Relaxed structures from a DFT study of N on O's site in amorphous InGaZnO4

They can include metastable forms and reference structures, such as a clean host or a free molecule. Learned potentials proposed many of the starting structures, and made any amorphous part.

A periodic cell (Ga24In24NO95Zn24, charge +1), relaxed in r2SCAN:
168
Lattice="12.9342 0 0 0 12.9342 0 0 0 12.9342" pbc="T T T"
O 1.109 1.418 0.085
O 0.407 11.283 0.15
O 12.086 3.27 0.247
O 11.542 8.534 0.168
O 2.019 4.428 0.298
In 7.73 8.758 0.308
In 10.189 11.828 0.302
O 5.394 11.339 0.4
In 10.245 4.096 0.721
O 8.215 5.275 0.839
Zn 3.878 3.764 0.869
O 0.948 6.994 0.9
O 8.842 2.558 0.984
O 10.847 6.096 1.012
O 2.684 9.53 1.023
Zn 7.127 3.605 1.093
Zn 7.117 11.466 1.334
O 10.988 0.36 1.472
O 4.625 7.513 1.533
Zn 2.221 1.279 1.647
Zn 12.188 1.913 1.622
In 4.663 9.822 1.645
Ga 1.597 10.95 1.561
O 2.785 12.359 1.817
O 9.094 8.167 1.882
Ga 10.824 8.869 1.857
In 2.53 7.597 1.982
O 6.711 9.579 2.008
Zn 12.477 6.36 2.067
Ga 8.844 6.357 2.205
O 10.516 10.649 2.237
O 7.877 12.902 2.188
O 5.645 3.923 2.29
O 3.094 2.786 2.531
In 9.412 1.326 2.73
O 10.765 3.003 2.734
O 0.469 0.933 2.798
In 5.284 5.906 2.9
Zn 12.018 12.239 2.869
O 0.475 10.838 3.008
O 5.24 0.533 3.143
O 11.87 8.001 3.124
O 3.114 5.87 3.155
O 7.213 6.71 3.212
Zn 4.931 2.435 3.312
O 0.046 4.952 3.253
Ga 3.754 12.403 3.387
In 1.914 4.158 3.565
Zn 7.45 8.709 3.594
O 4.331 10.669 3.554
O 2.485 8.655 3.738
O 9.685 5.811 3.772
Ga 6.906 12.923 3.84
O 10.489 12.921 4.145
O 7.847 1.502 4.34
In 11.312 4.256 4.295
In 0.546 9.27 4.427
In 9.788 10.892 4.395
O 7.677 11.274 4.397
Ga 0.994 1.057 4.53
O 2.781 0.395 4.696
O 8.986 8.854 4.795
Ga 3.892 9.292 4.81
O 1.004 2.835 4.949
Zn 7.81 5.693 4.903
In 10.679 7.541 4.871
O 5.542 5.739 5.014
Zn 2.516 6.654 5.028
O 5.851 9.105 5.141
O 5.157 2.692 5.306
O 0.707 7.28 5.269
O 11.584 9.739 5.262
O 12.826 0.214 5.726
O 2.832 4.699 5.661
O 5.752 12.447 5.677
Ga 6.546 10.762 5.778
O 11.081 2.897 5.912
Ga 4.647 4.426 5.907
O 11.185 5.708 5.907
O 3.828 7.722 5.867
O 8.196 4.164 6.013
In 7.211 2.308 6.118
In 10.788 0.727 6.175
In 4.2 0.841 6.245
Ga 5.6 7.457 6.223
N 1.639 10.17 6.204
O 3.128 10.353 6.167
O 7.398 6.863 6.444
O 10.034 11.538 6.505
Zn 0.949 11.942 6.639
In 1.528 3.369 6.87
Ga 9.752 3.702 6.911
In 12.858 6.397 6.908
Zn 8.502 8.425 6.86
O 10.552 8.122 7.083
Ga 11.105 9.99 7.089
O 9.018 1.89 7.185
O 7.408 10.037 7.263
O 3.323 2.404 7.545
O 2.764 12.597 7.489
O 5.475 4.521 7.599
O 5.867 1.545 7.768
Ga 1.122 9.401 7.892
Ga 3.514 10.984 7.945
Zn 8.695 11.348 7.91
O 0.763 4.891 7.982
O 12.64 10.713 8.001
O 0.675 1.857 8.06
O 5.534 7.644 8.154
O 0.388 7.821 8.311
Ga 4.869 2.999 8.421
O 9.917 4.781 8.439
O 5.227 11.195 8.421
O 10.967 0.534 8.523
In 6.944 6.068 8.471
Zn 10.2 6.705 8.483
Zn 2.225 1.024 8.753
O 8.463 7.57 8.836
O 10.144 10.289 8.839
Zn 6.044 12.897 8.877
Zn 9.127 1.258 9.033
O 2.557 9.813 8.967
In 6.083 9.359 9.138
O 7.965 12.633 9.104
Ga 12.306 1.615 9.299
In 11.539 11.669 9.631
Zn 0.45 4.455 9.806
O 11.826 3.236 9.973
Ga 10.134 3.99 10.144
O 4.621 3.132 10.191
Zn 0.028 7.525 10.161
In 9.434 8.864 10.235
O 12.906 0.141 10.326
O 8.989 2.608 10.334
O 7.119 5.198 10.303
O 11.031 7.391 10.302
O 2.937 0.707 10.446
O 7.64 9.921 10.355
O 1.565 3.185 10.806
O 4.827 9.616 10.871
O 0.693 9.123 11.024
O 5.837 12.682 10.982
Ga 3.193 2.398 11.102
O 0.459 5.905 11.097
In 2.76 9.216 11.092
In 7.839 11.816 11.097
Zn 5.926 4.096 11.293
O 11.044 10.759 11.494
O 10.022 5.079 11.621
Ga 4.702 11.318 11.631
O 2.883 11.243 11.709
O 9.267 0.149 11.798
Zn 7.933 6.047 11.837
In 1.455 12.736 11.752
O 3.132 7.232 11.934
O 9.074 7.719 11.986
Zn 8.562 1.913 12.088
Zn 5.476 1.208 12.23
Ga 10.737 6.848 12.183
O 6.717 2.618 12.338
O 6.467 7.456 12.255
Ga 12.502 9.846 12.25
Ga 1.696 6.067 12.419
Ga 0.813 3.189 12.504
O 4.92 5.021 12.717
Ga 4.827 6.836 12.658
O 3.866 2.045 12.787
O 8.373 10.735 12.912

A periodic cell (Ga24In24NO95Zn24, charge +1), relaxed in HSE06:
168
Lattice="12.9342 0 0 0 12.9342 0 0 0 12.9342" pbc="T T T"
O 1.134 1.415 0.073
O 11.538 8.551 0.167
O 0.444 11.275 0.158
O 12.086 3.255 0.253
O 2.009 4.435 0.276
In 7.746 8.751 0.324
In 10.175 11.831 0.301
O 5.391 11.317 0.405
In 10.254 4.104 0.709
O 8.23 5.281 0.847
Zn 3.859 3.769 0.858
O 0.976 6.986 0.914
O 8.857 2.573 0.977
O 10.879 6.085 0.983
Zn 7.133 3.614 1.085
O 2.708 9.537 1.057
Zn 7.125 11.46 1.324
O 10.973 0.349 1.479
Zn 12.16 1.917 1.646
O 4.624 7.507 1.55
Ga 1.61 10.947 1.58
Zn 2.198 1.276 1.664
In 4.676 9.819 1.662
O 2.781 12.363 1.845
O 9.101 8.143 1.871
Ga 10.824 8.864 1.859
In 2.54 7.605 1.992
O 6.718 9.575 2.01
Zn 12.488 6.356 2.069
Ga 8.821 6.351 2.229
O 10.502 10.641 2.241
O 7.875 12.904 2.185
O 5.647 3.929 2.291
O 3.078 2.798 2.534
In 9.408 1.326 2.722
O 10.747 3.005 2.747
O 0.457 0.939 2.811
In 5.276 5.896 2.905
Zn 12.011 12.228 2.867
O 0.472 10.824 3.01
O 11.857 7.992 3.127
O 5.244 0.538 3.158
O 3.111 5.866 3.154
O 7.198 6.705 3.22
Zn 4.92 2.443 3.311
O 0.04 4.935 3.263
Ga 3.765 12.405 3.398
In 1.909 4.162 3.578
Zn 7.438 8.701 3.6
O 4.337 10.671 3.559
O 2.491 8.663 3.739
O 9.668 5.81 3.788
Ga 6.915 12.931 3.831
O 10.476 12.913 4.153
O 7.848 1.507 4.333
In 11.289 4.275 4.294
In 0.554 9.272 4.438
In 9.783 10.89 4.403
O 7.68 11.296 4.41
Ga 0.998 1.059 4.536
O 2.786 0.396 4.7
O 8.987 8.863 4.779
Ga 3.89 9.3 4.812
Zn 7.793 5.68 4.923
In 10.678 7.562 4.874
O 1.037 2.828 4.964
O 5.532 5.737 5.01
Zn 2.546 6.653 5.019
O 5.848 9.119 5.148
O 5.163 2.693 5.313
O 0.744 7.29 5.264
O 11.588 9.723 5.267
O 12.823 0.224 5.727
O 2.841 4.694 5.66
O 5.74 12.449 5.69
Ga 6.546 10.774 5.776
O 11.057 2.906 5.892
Ga 4.652 4.424 5.909
O 11.223 5.754 5.885
O 3.839 7.732 5.866
O 8.18 4.144 6.034
In 7.212 2.289 6.111
In 10.79 0.726 6.162
In 4.2 0.842 6.24
Ga 5.599 7.471 6.225
N 1.637 10.169 6.205
O 3.098 10.338 6.168
O 7.375 6.859 6.455
O 10.042 11.528 6.511
Zn 0.935 11.94 6.643
In 1.552 3.36 6.874
Ga 9.735 3.67 6.919
In 12.909 6.383 6.879
Zn 8.481 8.425 6.855
O 10.504 8.142 7.08
Ga 11.099 9.985 7.091
O 9.024 1.86 7.168
O 7.403 10.047 7.258
O 3.337 2.391 7.535
O 2.761 12.591 7.479
O 5.453 4.533 7.609
O 5.881 1.551 7.765
Ga 1.109 9.396 7.882
Ga 3.499 10.98 7.935
Zn 8.706 11.328 7.927
O 0.79 4.888 7.962
O 12.632 10.708 8.001
O 0.689 1.87 8.068
O 5.531 7.669 8.156
O 0.349 7.825 8.283
Ga 4.875 2.995 8.414
O 9.949 4.756 8.427
O 5.208 11.195 8.412
O 10.984 0.531 8.53
In 6.901 6.085 8.487
Zn 10.191 6.688 8.456
Zn 2.23 1.01 8.749
O 8.452 7.534 8.831
O 10.156 10.285 8.869
Zn 6.051 12.889 8.869
Zn 9.137 1.244 9.026
O 2.546 9.803 8.952
In 6.061 9.381 9.136
O 7.967 12.626 9.109
Ga 12.321 1.612 9.303
In 11.552 11.667 9.632
Zn 0.478 4.455 9.795
O 11.847 3.235 9.972
Ga 10.159 3.984 10.14
Zn 0.014 7.541 10.149
O 4.611 3.12 10.177
In 9.405 8.829 10.203
O 12.929 0.129 10.311
O 9.021 2.6 10.324
O 7.082 5.221 10.307
O 11.019 7.388 10.302
O 7.642 9.925 10.315
O 2.93 0.705 10.449
O 1.564 3.179 10.81
O 4.817 9.623 10.856
O 0.695 9.124 11.031
O 5.84 12.666 10.993
Ga 3.186 2.392 11.1
O 0.505 5.926 11.061
In 2.757 9.222 11.072
In 7.834 11.8 11.091
Zn 5.891 4.105 11.289
O 11.087 10.823 11.521
O 10.018 5.076 11.612
Ga 4.698 11.31 11.643
O 2.882 11.238 11.697
O 9.217 0.138 11.828
Zn 7.925 6.056 11.837
In 1.457 12.73 11.753
O 3.14 7.255 11.939
O 9.069 7.728 11.975
Zn 8.564 1.927 12.08
Zn 5.491 1.224 12.209
Ga 10.723 6.854 12.179
O 6.723 2.637 12.328
O 6.467 7.471 12.288
Ga 12.512 9.859 12.259
Ga 1.704 6.081 12.411
Ga 0.811 3.182 12.505
O 4.909 5.039 12.721
Ga 4.827 6.85 12.671
O 3.884 2.06 12.769
O 8.372 10.718 12.9

A periodic cell (Ga24In24NO95Zn24, charge -1), relaxed in r2SCAN:
168
Lattice="12.9342 0 0 0 12.9342 0 0 0 12.9342" pbc="T T T"
O 1.108 1.379 0.035
O 0.448 11.287 0.094
O 12.056 3.238 0.215
O 1.994 4.38 0.236
O 11.55 8.605 0.226
In 7.721 8.726 0.243
In 10.187 11.823 0.29
O 5.33 11.25 0.425
In 10.207 4.081 0.607
O 8.237 5.227 0.794
O 8.817 2.534 0.946
Zn 3.828 3.755 0.884
O 0.942 6.931 0.88
O 10.861 6.069 0.957
Zn 7.106 3.614 1.109
O 2.679 9.548 1.072
Zn 7.071 11.42 1.273
O 10.982 0.359 1.467
Ga 1.563 10.953 1.548
Zn 2.167 1.297 1.635
Zn 12.143 1.943 1.648
O 4.607 7.507 1.563
In 4.631 9.8 1.779
O 2.741 12.375 1.807
O 9.056 8.117 1.853
Ga 10.76 8.899 1.863
In 2.495 7.602 1.966
O 6.691 9.522 1.98
Zn 12.457 6.336 2.055
Ga 8.858 6.298 2.16
O 10.419 10.663 2.237
O 7.902 12.793 2.166
O 5.642 3.926 2.344
O 3.06 2.796 2.54
In 9.38 1.326 2.689
O 10.735 3.005 2.708
O 0.447 0.985 2.804
In 5.252 5.912 2.94
Zn 11.959 12.244 2.884
O 0.398 10.86 2.954
O 5.207 0.51 3.086
O 11.82 7.988 3.081
O 0.015 4.923 3.247
O 3.097 5.874 3.172
O 7.234 6.547 3.211
Zn 4.91 2.424 3.323
Ga 3.704 12.417 3.368
Zn 7.415 8.587 3.519
In 1.902 4.18 3.608
O 9.731 5.773 3.712
O 2.309 8.6 3.726
O 4.175 10.659 3.694
Ga 6.889 12.914 3.785
O 10.432 12.898 4.127
O 7.802 1.54 4.175
In 11.285 4.222 4.307
In 0.378 9.258 4.365
In 9.653 10.899 4.375
O 7.483 11.238 4.434
Ga 0.964 1.095 4.538
O 2.756 0.424 4.683
O 9.007 8.818 4.696
In 10.687 7.505 4.84
Zn 7.88 5.551 4.87
O 0.988 2.862 4.985
Zn 2.349 6.768 5.004
O 5.458 5.91 5.135
O 6.241 8.817 5.143
Ga 3.274 9.625 5.127
O 0.476 7.226 5.24
O 11.45 9.805 5.163
O 5.08 2.76 5.302
O 12.839 0.18 5.711
O 2.786 4.784 5.686
O 5.961 12.859 5.739
Ga 6.239 10.78 5.776
O 10.995 2.798 5.857
O 8.044 3.92 5.89
Ga 4.605 4.481 5.937
O 3.558 7.926 5.933
O 11.032 5.641 5.958
N 1.63 10.094 5.974
In 7.105 2.011 6.072
Ga 5.301 7.56 6.13
In 10.784 0.635 6.166
In 4.156 0.906 6.246
Zn 7.962 8.517 6.372
O 4.487 10.508 6.351
Zn 1.046 11.84 6.445
O 7.97 6.601 6.502
O 9.987 11.514 6.483
Ga 9.585 3.494 6.827
In 1.49 3.453 6.903
In 12.664 6.532 7.006
O 10.898 8.023 7.035
Ga 11.135 9.952 7.029
O 8.953 1.682 7.121
O 7.274 10.117 7.266
O 2.813 12.575 7.426
O 3.293 2.457 7.545
O 5.383 4.598 7.633
Zn 9.706 6.501 7.617
Ga 1.268 9.398 7.692
O 5.854 1.633 7.911
O 12.698 10.662 7.917
Ga 3.713 11.042 7.947
Zn 8.681 11.289 7.896
O 0.667 1.877 8.032
O 0.56 4.91 7.957
O 5.673 7.652 7.969
O 9.684 4.615 8.31
O 0.72 7.795 8.3
In 6.956 5.998 8.405
O 10.985 0.49 8.508
Ga 4.819 3.066 8.464
Zn 2.193 0.979 8.701
O 2.665 9.83 8.84
O 10.186 10.225 8.763
O 8.492 7.379 8.902
O 5.206 11.328 8.937
Zn 6.078 0.088 9.026
Zn 9.152 1.204 9.022
In 6.125 9.375 9.101
O 7.99 12.59 9.113
Ga 12.307 1.6 9.275
In 11.622 11.596 9.554
Zn 0.366 4.442 9.793
O 11.744 3.213 9.918
Ga 10.04 3.987 10.044
Zn 0.13 7.554 10.087
In 9.514 8.687 10.086
O 0.042 0.108 10.243
O 4.502 3.264 10.215
O 8.936 2.564 10.301
O 7.028 5.162 10.278
O 7.736 9.828 10.307
O 2.966 0.717 10.39
O 11.223 7.556 10.517
O 1.483 3.118 10.753
O 4.902 9.476 10.905
O 0.534 5.906 11.024
O 0.753 9.156 11.014
In 2.807 9.206 10.963
Ga 3.146 2.395 11.095
In 7.917 11.727 11.061
O 5.946 12.681 11.147
Zn 5.861 4.116 11.339
O 9.988 5.073 11.533
O 11.094 10.828 11.469
O 2.958 11.219 11.611
Ga 4.784 11.241 11.58
Zn 7.982 6.029 11.714
In 1.507 12.695 11.701
O 9.241 0.141 11.821
O 3.137 7.232 11.936
O 9.078 7.688 11.963
Zn 8.486 1.89 12.055
Ga 10.775 6.912 12.201
Ga 12.509 9.845 12.21
Zn 5.447 1.176 12.334
O 6.478 7.371 12.27
O 6.658 2.629 12.364
Ga 1.711 6.043 12.385
Ga 0.775 3.143 12.463
Ga 4.817 6.843 12.682
O 3.825 2.039 12.786
O 4.88 5.025 12.79
O 8.375 10.695 12.899

A periodic cell (Ga24In24NO95Zn24, charge -1), relaxed in HSE06:
168
Lattice="12.9342 0 0 0 12.9342 0 0 0 12.9342" pbc="T T T"
O 1.126 1.382 0.023
O 0.474 11.28 0.096
O 12.051 3.228 0.219
O 1.981 4.389 0.22
O 11.549 8.624 0.234
In 7.731 8.71 0.265
In 10.173 11.815 0.284
O 5.33 11.233 0.445
In 10.21 4.093 0.581
O 8.252 5.231 0.801
O 8.834 2.547 0.939
Zn 3.805 3.756 0.87
O 10.89 6.059 0.931
O 0.969 6.923 0.895
Zn 7.111 3.622 1.1
O 2.696 9.549 1.105
Zn 7.087 11.402 1.28
O 10.96 0.342 1.468
Zn 2.14 1.294 1.649
O 4.603 7.496 1.579
Ga 1.571 10.949 1.557
Zn 12.107 1.94 1.659
O 9.065 8.093 1.847
In 4.641 9.792 1.793
O 2.73 12.379 1.829
Ga 10.76 8.896 1.872
In 2.503 7.606 1.98
O 6.693 9.508 1.987
Zn 12.466 6.329 2.055
Ga 8.836 6.288 2.181
O 10.396 10.653 2.238
O 7.877 12.806 2.167
O 5.644 3.934 2.346
O 3.042 2.808 2.54
In 9.366 1.321 2.683
O 10.716 2.993 2.724
O 0.43 0.992 2.812
In 5.242 5.902 2.95
O 0.387 10.844 2.946
Zn 11.948 12.236 2.881
O 5.2 0.515 3.109
O 11.811 7.979 3.088
O 3.093 5.871 3.179
O 7.22 6.537 3.222
Zn 4.894 2.435 3.322
O 0.009 4.912 3.263
Ga 3.705 12.415 3.373
Zn 7.409 8.573 3.53
In 1.897 4.185 3.62
O 9.72 5.769 3.72
O 2.302 8.597 3.732
O 4.166 10.656 3.686
Ga 6.885 12.922 3.791
O 10.417 12.884 4.13
O 7.806 1.536 4.182
In 11.267 4.222 4.302
In 0.38 9.262 4.374
In 9.652 10.896 4.387
O 7.483 11.251 4.446
Ga 0.963 1.1 4.539
O 2.754 0.424 4.683
O 9.014 8.818 4.691
In 10.691 7.511 4.841
Zn 7.881 5.543 4.89
O 1.02 2.856 4.996
Zn 2.356 6.774 5.011
O 5.441 5.917 5.139
Ga 3.27 9.626 5.122
O 0.484 7.24 5.247
O 6.247 8.816 5.153
O 11.453 9.802 5.162
O 5.081 2.769 5.305
O 12.835 0.187 5.707
O 2.787 4.784 5.689
O 5.954 12.872 5.75
O 10.984 2.792 5.839
Ga 6.244 10.784 5.783
O 8.044 3.904 5.903
Ga 4.601 4.484 5.942
O 11.045 5.656 5.94
O 3.564 7.936 5.935
N 1.63 10.099 5.972
In 7.106 2.005 6.071
Ga 5.301 7.565 6.134
In 10.782 0.628 6.152
In 4.154 0.917 6.229
O 4.488 10.512 6.331
Zn 7.964 8.516 6.362
Zn 1.041 11.846 6.447
O 7.947 6.598 6.519
O 9.996 11.504 6.489
Ga 9.584 3.466 6.827
In 1.502 3.452 6.906
In 12.669 6.531 6.992
O 10.882 8.022 7.021
Ga 11.139 9.945 7.028
O 8.959 1.659 7.107
O 7.281 10.119 7.261
O 2.82 12.581 7.412
O 3.306 2.455 7.532
O 5.371 4.612 7.638
Zn 9.702 6.47 7.6
Ga 1.263 9.398 7.685
O 5.874 1.648 7.911
O 0.573 4.916 7.936
O 12.696 10.662 7.914
Ga 3.706 11.043 7.92
Zn 8.693 11.271 7.914
O 0.683 1.89 8.043
O 5.681 7.679 7.973
O 9.723 4.585 8.298
O 0.685 7.809 8.289
In 6.933 6.022 8.42
O 11 0.488 8.51
Ga 4.827 3.067 8.454
Zn 2.207 0.975 8.694
O 2.665 9.833 8.825
O 10.206 10.216 8.776
O 8.518 7.326 8.919
O 5.206 11.334 8.89
Zn 6.091 0.081 9.005
Zn 9.162 1.192 9.014
In 6.112 9.406 9.092
O 7.997 12.583 9.123
Ga 12.32 1.597 9.275
In 11.631 11.597 9.549
Zn 0.39 4.445 9.778
O 11.765 3.211 9.919
Ga 10.063 3.977 10.039
Zn 0.127 7.567 10.09
In 9.506 8.668 10.067
O 0.049 0.099 10.236
O 4.494 3.247 10.201
O 8.97 2.551 10.298
O 6.994 5.182 10.277
O 7.748 9.838 10.257
O 2.949 0.718 10.395
O 11.223 7.582 10.54
O 1.483 3.122 10.76
In 2.81 9.22 10.946
O 4.896 9.503 10.884
O 0.571 5.919 10.999
O 0.766 9.157 11.027
Ga 3.137 2.392 11.091
In 7.9 11.713 11.06
O 5.938 12.66 11.153
Zn 5.832 4.12 11.333
O 9.977 5.071 11.519
O 11.125 10.866 11.481
O 2.954 11.22 11.613
Ga 4.774 11.239 11.615
Zn 7.986 6.039 11.694
In 1.501 12.695 11.7
O 9.196 0.119 11.847
O 3.147 7.252 11.936
O 9.072 7.7 11.955
Zn 8.493 1.893 12.05
Ga 10.767 6.938 12.211
Ga 12.517 9.855 12.213
Zn 5.46 1.192 12.31
O 6.475 7.386 12.293
O 6.667 2.642 12.354
Ga 1.72 6.057 12.378
Ga 0.769 3.142 12.464
Ga 4.817 6.849 12.692
O 3.838 2.051 12.767
O 4.867 5.035 12.789
O 8.367 10.673 12.888
